Simulation summary

When a neutral N vacancy (site 2 of 4) in Zr5Ti3N8 in Cmm2 (32-atom cell) is calculated with r²SCAN+D3(BJ)-ATM, the density of electronic states g(E) within roughly 0.4 eV on either side of the Fermi level is 0.374 states/eV per atom.
We ran GFN1-xTB (tight binding) on a neutral Ti-on-Pt antisite defect (site 1 of 2) in TiSnPt₂Se₈ in P3m1 (36-atom cell) (remark: doubtful: the cell isn't fully relaxed) and found that its density of electronic states g(E) within roughly 0.4 eV on either side of the Fermi level is 0.894 states/eV per atom.
When Ni₈Au in I4/mmm is calculated with AM05, the density of electronic states g(E) within roughly 0.4 eV on either side of the Fermi level is 1.549 states/eV per atom, the electron spin polarization in an energy window around EF is -62.46 % and the maximum site-projected spin moment is 0.580 μ_B.
When In substituting for Si in NbNiSi in P4/nmm (1 in 8) is calculated with DFT-PBEsol, the density of electronic states g(E) within roughly 0.4 eV on either side of the Fermi level is 0.715 states/eV per atom.
When BaZnIn in C2/m is calculated with DFT-HSE06, the density of electronic states g(E) within roughly 0.4 eV on either side of the Fermi level is 0.590 states/eV per atom.
We ran DFT-HSE06 on Cd substituting for Ta in A15 Ta₃Sn (1 in 24) and found that its density of electronic states g(E) within roughly 0.4 eV on either side of the Fermi level is 0.592 states/eV per atom.
We ran DFT-r2SCAN on P substituting for Se (site 3 of 3) in La6GeSe5 in C2/m (1 in 15) and found that its density of electronic states g(E) within roughly 0.4 eV on either side of the Fermi level is 0.462 states/eV per atom.
When A15 Ta₃Au is calculated with optB86b-vdW, the density of electronic states g(E) within roughly 0.4 eV on either side of the Fermi level is 1.121 states/eV per atom.
We ran DFT-r2SCAN on TaMnPt₆ in P4/mmm and found that its density of electronic states g(E) within roughly 0.4 eV on either side of the Fermi level is 0.469 states/eV per atom, its electron spin polarization in an energy window around EF is 10.69 % and its maximum site-projected spin moment is 4.209 μ_B.
We ran DFT-HSE06 on a neutral Pt-site vacancy (site 1 of 4) in WPt₉Cu₂ in P4/mmm (48-atom cell) and found that its density of electronic states g(E) within roughly 0.4 eV on either side of the Fermi level is 0.623 states/eV per atom.
When a neutral Te vacancy in HfSnS2Te2 in P-3m1 (24-atom cell) is calculated with DFT-r2SCAN, the density of electronic states g(E) within roughly 0.4 eV on either side of the Fermi level is 0.301 states/eV per atom.
We ran DFT-HSE06 on Bi substituting for S in Sr₂Fe₃O₃S₂ in Pbam (1 in 8) and found that its density of electronic states g(E) within roughly 0.4 eV on either side of the Fermi level is 0.016 states/eV per atom, its cell spin magnetic moment is 47 μ_B and its maximum site-projected spin moment is 3.524 μ_B.
When Au substituting for Ni (next to 4 Fe, 4 Ni and 4 Pt) in MnFe2Pt2Ni5 in P4/mmm (20% Au) is calculated with DFT-PBEsol, the density of electronic states g(E) within roughly 0.4 eV on either side of the Fermi level is 1.188 states/eV per atom, the electron spin polarization in an energy window around EF is -25.81 %, the cell spin magnetic moment is 11.31 μ_B and the maximum site-projected spin moment is 3.199 μ_B.
When Ga substituting for Zn (site 3 of 3) in SrZn₁₁ in I4₁/amd (1 in 22) is calculated with vdW-DF2, the density of electronic states g(E) within roughly 0.4 eV on either side of the Fermi level is 0.241 states/eV per atom.
When Na₂MoCl₄F₂ in C2/m is calculated with DFT (LDA), the density of electronic states g(E) within roughly 0.4 eV on either side of the Fermi level is 0.372 states/eV per atom, the electron spin polarization in an energy window around EF is 95.31 % and the maximum site-projected spin moment is 1.571 μ_B.
We ran HSEsol on a neutral Pd-site vacancy (site 2 of 5) in HfPd₁₄Al in P4/mmm (32-atom cell) and found that its density of electronic states g(E) within roughly 0.4 eV on either side of the Fermi level is 0.676 states/eV per atom.